First-principles data

DFT-HSE06 gives Cs2Rb2RhO4 (Cm) a mean distance from Cs to its 4 nearest neighbours of 2.946 Å and a mean distance from Rb to its 4 nearest neighbours of 2.891 Å.